DFT results

Co7Ge (space group Fm-3m, cubic) by DFT-r2SCAN -> bulk modulus 189 GPa
WON (space group P2_1/c, monoclinic) by DFT-r2SCAN -> bulk modulus 251 GPa
CsBi (space group P2_1/c, monoclinic) by r2SCAN+rVV10 -> bulk modulus 12 GPa
Ag2HgZn2 (space group I4mm, tetragonal) by r2SCAN+rVV10 -> bulk modulus 100 GPa
YAg2Zn2GaTe2O12 (space group I4_1/acd, tetragonal) by DFT-r2SCAN -> bulk modulus 123 GPa
Sr2AuTe (space group R-3m) by r2SCAN+rVV10 -> bulk modulus 36 GPa
Cu2MoO4 (space group I-42d) by r2SCAN+U -> bulk modulus 84 GPa
Sc3Zr3TaN8 (space group C2/m, monoclinic) by DFT-r2SCAN -> bulk modulus 219 GPa